C$_{7}$H$_{12}$Cl$_{2}$O in P$\bar{1}$ by HSE06 → calculated band gap 5.49 eV
Cl8 Cs1 Np1 Zn2 in R$\bar{3}$ by HSE06 → calculated band gap 3.88 eV
Ir3 Rh1 in I4/mmm by HSE06 → calculated band gap 0.00 eV
C12H9InO6 in Pmc21 by HSE06 → calculated band gap 3.20 eV
Ag2 F8 Hg1 Tc1 in P2/m by HSE06 → calculated band gap 2.84 eV
Br1 F2 In1 in C2/m by HSE06 → calculated band gap 4.14 eV
PrScS3 in Pnma by HSE06 (remark: 4f levels left out) → calculated band gap 2.87 eV
Co2 Mo1 Rh1 in Cmcm by r2SCAN → calculated band gap 0.00 eV
Pd2 Sn1 in P6$_{3}$/mmc by r2SCAN → calculated band gap 0.00 eV; vs experimental value: Pd2 Sn1 (C37, Pnma): band gap 0 eV (a metal, no gap)
Ga3 Hf4 N3 Sc2 in C2/c by HSE06 → calculated band gap 0.00 eV
Ag3 Al1 Au6 in P2$_{1}$/m by HSE06 → calculated band gap 0.00 eV
Li8 N1 Na1 Se3 in Pm$\bar{3}$m by HSE06 → calculated band gap 3.18 eV
BaYF5 in P4/mmm by HSE06 → calculated band gap 8.76 eV
Fe2TiO5 in C2/c by GW (G0W0 from r2SCAN) → calculated band gap 2.68 eV; vs experimental value: Fe2TiO5 (Cmcm): band gap 2.2 eV
FeNb3Se10 in Pm by r2SCAN+rVV10 → calculated band gap 0.00 eV
P2 Sn1 in Pa$\bar{3}$ by HSE06 → calculated band gap 0.00 eV
Ag2 Na2 Np1 S4 in C2/m by HSE06 → calculated band gap 2.02 eV
Sr2ZnGa4Ge3 in P-4m2 by r2SCAN → calculated band gap 0.00 eV
B4 Bi1 Cr3 O12 in R32 by HSE06 → calculated band gap 4.32 eV
Co1 O6 Te1 Y1 in P$\bar{3}$1c by HSE06 → calculated band gap 4.63 eV
Li4Sc3PaS8 in R-3m by HSE06 → calculated band gap 0.00 eV
F7 Hf1 Na3 in Cm by HSE06 → calculated band gap 8.52 eV
Co1 O24 P6 Ti4 in R$\bar{3}$ by HSE06 → calculated band gap 4.33 eV
C$_{12}$H$_{12}$CuN$_{2}$O$_{7}$S in P$\bar{1}$ by HSE06 → calculated band gap 3.50 eV